First-principles data

near-interface V_O, amorphous Al$_{2}$O$_{3}$ on 1L MoS$_{2}$, a-Al$_{2}$O$_{3}$ side, 6.3 Å from interface 2, site with 3 Al nearest neighbors
functional: TASK
remark: one site in one model; shallow levels aren't counted; includes a wider rearrangement of the stack; a lower structure may be missing
energetically favored charge state across the whole bandgap of monolayer (ML) MoS$_{2}$: 2 e

the reaction C2H2* → 2 CH* on Al-terminated θ-CuAl2(001) precovered with 5.5 N per nm², 1.46 nm² cell
functional: optB88-vdW//rev-vdW-DF2
remark: the same calculation in rev-vdW-DF2 missed its lab check on clean surfaces' barriers; the barrier may be too high, as the path starts above the reactants' lowest state; the surface itself rearranges; the layer rearranges into a higher form than its reference, and a lower one may exist; any barrier to entering the layer is left out
transition-state energy relative to the gas-phase reactant: -1.27 eV

amorphous phase of Hf$_{2}$Si$_{2}$O$_{5}$N$_{2}$, reaction Si-N + H2 → Si-H + H-N of one molecule with one Si-N bond, one representative scissile bond of 1.69 Å making angles of 120° and 151° at N, first shells: 2 O and 2 N around the attacked Si, 3 Si around the leaving N
functional: r²SCAN+rVV10
remark: barely checked against measurements; a learned potential made the glass; other bonds change too; probably about 0.2 eV too low, to judge by coupled cluster on molecules; the search is unsure in glasses with a metal; the attacked bond doesn't fully break
TS energy (relative to the isolated molecule and bare glass): 2.63 eV
activation energy relative to the molecule's lowest-energy state next to the bond: 2.92 eV

galena (PbS), point defect B$_\text{i}$
functional: hybrid DFT (HSE06)
remark: a lower state may be missing; a further charge may be stable; this method missed its lab check
highest thermodynamically stable charge state: 3 e
lowest stable charge state: 0.00 e

sapphire (Al$_{2}$O$_{3}$), (Y$_\text{Al}$ + Y$_\text{Al}$) complex, charge +2, spin 1, about C1 symmetry, nucleus: Y with 8 O at 2.07 to 2.99 Å, part of the defect, 4.27 Å from the atom with the most spin
functional: PBEsol on HSE06 geometries
remark: the isotropic part lacks core polarization
isotropic part of the ⁸⁹Y hyperfine tensor: -6.67 MHz
anisotropic ⁸⁹Y hyperfine parameter b (A∥ = a + 2b): -2.30 MHz

gaseous ScCl(NEt2), name: chloro(diethylamido)scandium
functional: ωB97M-V//ωB97X-D3(BJ)
remark: not checked against measurements
adiabatic electron affinity including structural rearrangement of the anion: 0.85 eV

reaction Ru(MeCp)2* → Ru(cyclo[C(CH2)CHCHCHCH])(MeCp)* + H* on Ru(0001) precovered with 7.5 NH per nm², periodic surface cell of 1.59 square nanometres
functional: RPBE//rev-vdW-DF2
remark: the layer has a lower arrangement that the search missed; any barrier to entering the layer is left out
transition-state energy relative to the gas-phase reactant: 2.38 eV

VSi2 in P6222, F migration by the interstitial mechanism, in the fastest direction, along [001], under 1 bar of F2, as if the solution stayed dilute and no compound formed
functional: r²SCAN + harmonic transition-state theory
remark: not checked against measurements; reaching this path from the most stable site may cost more
log10 permeability in atoms/(m·s) at 100 °C: -8.6
log10 permeability in atoms/(m·s) at 400 °C: 3.4
log10 permeability in atoms/(m·s) at 800 °C: 8.9

a-InGaZnO (In:Ga:Zn = 5:1:6), Zn atom (bonded to 5 O; to 6 O without the defect; 2.96 Å from the defect) at an O vacancy with one H 3.3 Å away (charge -1; as H on metal; the missing O was bonded to 2 In and 2 Zn; the metals nearest to the vacant site are In at 1.6 Å, Zn at 1.8 Å, Zn at 2.0 Å, Zn at 2.3 Å and Zn at 3.6 Å)
functional: DFT (r2SCAN)
remark: not checked against measurements; a learned potential made the glass; it may ionize in a larger cell; metals trap two of the electrons, and in HSE06 such forms are almost never as stable as charge +1; without the cell's charged background, about 0.2 eV higher per unit of positive charge; with the core hole its sign may differ
ΔE$_{B}$(Zn 1s, initial state) with respect to the pristine-film Zn average: -0.18 eV
initial-state ΔBE(Zn 1s) vs. the same atom without the defect: 0.07 eV

4H-SiC in P63mc, Be on Si's site next to Ge on Si's site, 4H polytype, charge -1, spin 1/2, on the hexagonal site of Si and the hexagonal site of Si, about C1 symmetry, nucleus: C with 3 Si at 1.85 to 1.86 Å, with the most spin
functional: PBEsol on HSE06 geometries
A$_{iso}$(¹³C): 48.4 MHz
¹³C anisotropic hyperfine parameter b (A∥ = a + 2b): 38.1 MHz
Voronoi spin population of the atom: 0.412 electrons

a single Nb adatom at a B step (with a triangular microfacet) of Pt(111)
functional: transition-state theory on RPBE with PBEsol's prefactor
remark: the same calculation in r2SCAN+rVV10 missed its lab check on barriers; the adatom is metastable, as it's lower once it enters or rearranges the surface
adatom jump rate per path on the terrace at 25 °C: 2.7e+09 s⁻¹
adatom jump rate per path on the terrace at 100 °C: 1.2e+10 s⁻¹
adatom jump rate per path on the terrace at 250 °C: 6.2e+10 s⁻¹
adatom jump rate per path on the terrace at 400 °C: 1.6e+11 s⁻¹

monoclinic GaInO$_{4}$Zn in P2/m, No. 10, (V$_\text{Ga}$ + Si$_\text{Ga}$) complex, ordered-cation model, N↑ − N↓ equivalent to 1 μB at q = +1 and 0 μB at q = 0
functional: DD-r²SCAN
remark: one charge is never the lowest (negative U); such barriers missed their lab check, and real ones can be far lower
classical thermal barrier for electron capture from the 1D configuration-coordinate model, starting charge state +1: 0.01 eV
Marcus activation energy for electron capture by the defect in charge state +1: 0.02 eV
Marcus barrier for hole capture in charge state 0: 0.06 eV

monoclinic HfO$_{2}$, (V$_\text{O}$ + Nb$_\text{Hf}$) complex, charge -2, spin 1/2, on the O site with 4 Hf at a mean 2.20 Å, about C1 symmetry, nucleus: Hf with 7 O at 2.04 to 2.28 Å, 3.45 Å from the atom with the most spin
functional: DD-PBE0 on HSE06 geometries
remark: hardly checked against measurements for such a metal; the isotropic part lacks core polarization
isotropic component of the ¹⁷⁷Hf hyperfine tensor: 15.3 MHz
axial part (A∥ − A$_{iso}$)/2 of the ¹⁷⁷Hf hyperfine tensor: 0.40 MHz

a-In-Zn-O (cation ratio In:Zn = 1:5), O atom (neighbours Zn at 1.95 Å (which has 4 O), Zn at 1.95 Å (4 O), Zn at 2.03 Å (5 O), Zn at 2.29 Å (4 O); 3.33 Å from the defect) at an O vacancy holding one H (charge +1; as H on metal; the missing O was bonded to 1 In and 3 Zn; nearest metals Zn at 2.1 Å, Zn at 2.2 Å, Zn at 2.4 Å, In at 2.4 Å and Zn at 3.1 Å)
functional: HSE06 ΔSCF on r²SCAN geometries
remark: not checked against measurements; a learned potential made the glass; without the cell's charged background, about 0.2 eV higher per unit of positive charge
O 1s core-level binding energy shift relative to the O average in the defect-free film: 0.05 eV

yttrium-doped HfO$_{2}$ in the polar Pca2_1 phase, Y on 12.5% of cation sites with compensating V_O on 3.12% of O sites, (001) film, +2% biaxial strain, Hf$_{28}$Y$_{4}$O$_{62}$ SQS cell, homogeneous polarization switching via Pbcm with O crossing the cation planes
functional: HSE06 on r²SCAN+rVV10 geometries
remark: not checked against measurements
energy barrier to polarisation reversal, ΔE$_{b}$: 212.4 meV per formula unit

InMe3 adsorbed on α-cristobalite SiO2(101) with 4.9 OCH3 per nm², coverage 0.61 per nm², intact
functional: r²SCAN+rVV10
remark: at best metastable, as a reacted form is lower in r2SCAN+rVV10
Q$_{Bader}$(adsorbate), net: -0.01 e
vacuum-level change caused by the adsorbate: 0.45 eV

a-Ga-Zn-O (cation ratio Ga:Zn = 1:2), Zn atom (bonded to 4 O; 3.78 Å from the defect) at an O vacancy (charge 0; the missing O was bonded to 1 Ga and 3 Zn; nearest metals Zn at 1.4 Å, Zn at 1.8 Å, Zn at 1.8 Å, Ga at 3.2 Å and Zn at 3.2 Å)
functional: DFT (r2SCAN)
remark: such values missed their lab check; a learned potential made the glass; includes a lasting rearrangement of the glass
⁶⁷Zn quadrupole coupling constant (C_Q): 9.7 MHz
quadrupolar asymmetry: 0.88

Si$_{3}$N$_{4}$/Al$_{0.25}$Ga$_{0.75}$N (polar faces), N atom (bonded to 1 H at 1.02 Å and 2 Si at 1.75 to 1.81 Å; 2.7 Å from the defect's centre; 2.2 Å into the amorphous Si3N4 from the interface at the N face (000-1) of Al0.25Ga0.75N) at an N vacancy (charge -1; 3.7 Å into the amorphous Si3N4 from the interface at the N face (000-1) of Al0.25Ga0.75N) in a stack
functional: r²SCAN ΔSCF on HSE06 geometries
remark: atoms' shifts narrowly missed their lab check; one small model of the interface; includes this model's interface dipole
N 1s CLS vs. the mean BE in the defect-free Al$_{0.25}$Ga$_{0.75}$N interior: 0.36 eV

orthorhombic N$_{2}$OSi$_{2}$ in Cmc2$_{1}$, No. 36, sinoite, axes with c < b < a, shearing (001) in [110], with the rest of the stress tensor relaxed
functional: DFT (r2SCAN)
lowest zone-center optical phonon frequency at 26.2% shear strain (negative if imaginary): 3.43 THz

clean (101) face of TiO$_{2}$ in the anatase structure, C atom (bonded to N and 2 C; C-N 1.36 Å, C-C 1.40 to 1.41 Å) of intact adsorbed benzotriazole, adsorption density 0.86 nm⁻²
functional: HSE06 ΔSCF on r²SCAN+rVV10 geometries
remark: not checked against measurements
core-level C 1s binding-energy shift (relative to C bonded to N and 2 C in gaseous benzotriazole, 1.38, 1.40 and 1.41 Å from its heavy neighbours): -0.09 eV

the reaction (CH3)3CNH2* → CH3C(CH2)(CH3)NH2* + H* on Ir(111) precovered with 6.8 Cl per nm², 1.03 nm² cell
functional: rev-vdW-DF2
length of the breaking C-H bond in the transition state: 1.57 angstrom
ν$_{imag}$ of the transition state (magnitude, slab frozen): 714 cm⁻¹
Q$_{ads}$^TS (Bader, net): 0.38 e
E$_{ZPE}$(TS) − E$_{ZPE}$(IS): -0.12 eV

wurtzite-structure ZnO containing 4.17 at.% lithium and 4.17 at.% aluminum relative to total cations, zero stress, one Zn$_{44}$Li$_{2}$Al$_{2}$O$_{48}$ SQS supercell, best unconstrained minimum-energy path found for switching 48 f.u.
functional: DFT-PBEsol
remark: not checked against measurements
energy barrier to polarisation reversal, ΔE$_{b}$: 54.0 meV per formula unit

SnS-type Janus monolayer SnGeSe$_{2}$ having Ge–Se atoms on the top face and Sn–Se atoms on the bottom face, polar initial guess, then relaxed
functional: r²SCAN+rVV10
remark: not checked against measurements
length of the shortest Sn–Se bond at the 5-coordinated Sn site: 2.70 angstrom
maximum Sn-Se distance for Sn with 5 neighbors: 3.36 angstrom
length of the shortest Ge–Se bond at the 5-coordinated Ge site: 2.52 angstrom
maximum Ge-Se distance for Ge with 5 neighbors: 3.51 angstrom

clean GaN(0001) with N adatoms, strained by −1.5% in its plane, reaction 2 N (adatoms) → N2(g) (desorption of a group V dimer) at two adatoms in neighbouring hollows (bare N and bare N), not counting the cost of moving one adatom there from the 2×2 pattern, 1.02 nm² cell
functional: rev-vdW-DF2//r²SCAN+rVV10
remark: not checked against measurements
reaction energy including product desorption: -0.03 eV

ordered Hf$_{0.5}$Zr$_{0.5}$O$_{2}$ in Pc, No. 7, (Y$_\text{Zr}$ + C$_\text{O}$) complex, polar orthorhombic phase, Hf and Zr in alternate (001) planes, charge 0, spin 1/2, on the O site with 2 Hf and 1 Zr at a mean 2.11 Å, about C1 symmetry, nucleus: Zr with 7 O at 2.00 to 2.27 Å and 1 C at 2.73 Å, 2.73 Å from the atom with the most spin
functional: r²SCAN on HSE06 geometries
remark: this charge is never the stable one; the isotropic part is numerically unsure by about 3 MHz; the isotropic part lacks core polarization; in a test radical the isotropic part was over 25% off the all-electron value
isotropic ⁹¹Zr HFCC: 5.33 MHz

surface-hydroxylated bixbyite-structured In$_{2}$O$_{3}$(111) bearing 3.4 bridge-bonded OH per nm², N atom (in NH2; bonded to 2 H, and to 2 In of the surface) of the adsorbed product of the step OH* + NH3 → NH2* + H2O, adsorption density 0.56 nm⁻²
functional: PBEsol ΔSCF on r²SCAN+rVV10 geometries
remark: not checked against measurements; the product may have lower forms
N 1s binding energy shift relative to N bonded to 3 H in gas-phase NH$_{3}$: -3.12 eV

bare wurtzite ZnO(10-10), ordered monolayer of the phosphonic acid C12H11O3P (R-PO(OH)2 → RPO3H* + H*, R = biphenyl-4-yl, H* on a surface anion), 3.98 molecules per nm², 2 per cell
functional: rev-vdW-DF2
remark: this kind of calculation missed its lab check; such tilts were far too large; protons moved, so the layer isn't quite the equation's product
mean θ$_{tilt}$ (tail axis to surface normal): 21 deg

otherwise clean InN(10-10), reaction CH3* → CH2* + H* (decomposition of an adsorbed fragment; the group's H moves to a surface N atom that is three or more bonds from its site, and its C atom bonds to a surface In atom that is two bonds from its site) at two bonded surface atoms (In-CH3 and N-H), 1.61 nm² cell
functional: transition-state theory on r²SCAN+rVV10
remark: this method missed its lab check on barriers; its electronic state is in doubt; the path was followed in a higher electronic state
log k (base 10, s⁻¹), 400 °C: 3.8
log k (base 10, s⁻¹), 550 °C: 5.4
log k (base 10, s⁻¹), 700 °C: 6.5

diamond cubic Si, (N$_\text{Si}$ + C$_\text{Si}$) complex, net spin moment: 1 μB for charge 0, 0 μB for charge -1
functional: HISS
remark: this method missed its lab check
(−/0) CTL above the VBM: 0.83 eV
(−/0) CTL below the CBM: 0.59 eV

a-In-Ga-O (cation ratio In:Ga = 1:5), Ga atom (neighbours O at 1.89, 1.90, 1.94, 2.03, 2.14 and 2.35 Å; nearest metal Ga at 2.84 Å; 2.49 Å from the defect) at interstitial H (charge +1; as a hydroxyl; nearest metals Ga at 2.3 Å, Ga at 2.5 Å, Ga at 2.5 Å, Ga at 2.7 Å and Ga at 3.2 Å)
functional: DFT (r2SCAN)
remark: not checked against measurements; a learned potential made the glass; without the cell's charged background, about 0.2 eV higher per unit of positive charge; with the core hole its sign may differ
ΔE$_{B}$(Ga 1s, initial state) with respect to the pristine-film Ga average: 0.33 eV
initial-state ΔBE(Ga 1s) vs. the same atom without the defect: 0.27 eV

a-Ga-Zn-O (cation ratio Ga:Zn = 2:1), O atom (bonded to 2 Ga and 1 Zn; 3.58 Å from the defect) at an O vacancy holding one H (charge +1; as H on metal; the missing O was bonded to 2 Ga and 1 Zn; nearest metals Ga at 1.6 Å, Zn at 2.4 Å, Ga at 2.4 Å, Ga at 3.1 Å and Ga at 3.1 Å)
functional: DFT (r2SCAN)
remark: such values missed their lab check; a learned potential made the glass
electric quadrupole coupling constant C_Q of the O-17 nucleus: 5.66 MHz
quadrupolar asymmetry: 0.07

gaseous SbF, name: antimony monofluoride
functional: binary-encounter-Bethe (BEB) theory on G0W0 levels//ωB97X-D3(BJ)
remark: not checked against measurements
Maxwellian electron-impact ionization rate coefficient at T$_{e}$ = 2 eV: 3.5e-16 m³/s
Maxwellian electron-impact ionization rate coefficient at T$_{e}$ = 3 eV: 2.1e-15 m³/s
Maxwellian electron-impact ionization rate coefficient at T$_{e}$ = 5 eV: 1.1e-14 m³/s
Maxwellian electron-impact ionization rate coefficient at T$_{e}$ = 10 eV: 4.7e-14 m³/s